| crystal | space group | system | theory | result |
|---|---|---|---|---|
| CaIn2Se4 | Fddd | - | r2SCAN+rVV10 | volume 27.5 Å³/atom |
| tetragonal AgHg₂InTe₄ (silver mercury indium telluride) | I4̄ | (102) facet | r2SCAN+rVV10 | surface energy 0.33 J/m2 |
| monoclinic LaTh₂As₃ (lanthanum thorium arsenide) | C2/m | (131) facet | r2SCAN+rVV10 | surface energy 0.97 J/m2 |
| triclinic LuGa₂₄Al₇N₃₂ (lutetium gallium aluminum nitride) | P1 | - | r2SCANh | volume 11.2 Å³/atom |
| monoclinic Zr₃AsTe₃(102) surface | P2₁/m | - | PBEsol | work function 4.56 eV |
| tetragonal TiTe₄ (titanium telluride) | P4/mcc | (210) facet | r2SCAN | surface energy 0.22 J/m2 |
| BiTeSe3 | P1 | - | r2SCAN+rVV10 | density 5.96 g/cm³; energy above competing phases 71 meV/atom; cohesive energy 2.79 eV/atom |
| monoclinic NaBi₂FeO₆ (sodium bismuth iron oxide) | P2₁ | - | r2SCAN+U | largest atomic moment 3.89 μB; magnetisation 0.00 T; lead of parallel spins over the best other order -42 meV per magnetic atom |
| HfPd6Sn | P4/mmm | interstitial N | r2SCAN | binding energy of one added N atom -1.43 eV; volume that one added N atom takes up 10.2 Å³; change of the cell's net moment with one N atom added 0.00 μB |
| Sr₂Sb₂O₇ weberite(100) surface | - | - | the study of adsorption in HSE06+D4 (starting from r2SCAN's structures) | adsorption energy of H by HSE06+D4 -3.956 eV |
| tetragonal MnCo₄Ge₆ (manganese cobalt germanide) | I4̄2m | isolated P impurity | r2SCAN | heat of solution of P -0.32 eV; heat of solution of P at saturation 0.76 eV; change of volume by one atom of P -3.5 Å³ |
| tetragonal Ba₆Hf₅S₁₆ (barium hafnium sulfide) | I4/mmm | - | G0W0 with spin-orbit coupling | theoretical band gap 1.65 eV |
| monoclinic Li-Mg-Ag compound Li₃MgAg₆(102̄) surface | P2₁/m | - | r2SCAN | surface energy 0.81 J/m2 |
| PtSe4 | P21/c | - | rev-vdW-DF2 | density 7.58 g/cm³; energy above competing phases 63 meV/atom; states at Fermi level 0.22 per eV per atom |
| monoclinic KSnBr₂F | P2₁/m | - | G0W0 from r2SCAN (with r2SCAN's spin-orbit coupling added) | theoretical least direct gap by G0W0 with spin-orbit coupling 4.69 eV; theoretical excess of the least direct gap over the band gap by G0W0 with spin-orbit coupling 0.00 eV |
| LaMnCuP2 | I-4m2 | - | r2SCAN | density 5.91 g/cm³; energy above competing phases -2 meV/atom; cohesive energy 4.53 eV/atom; states at Fermi level 0.21 per eV per atom |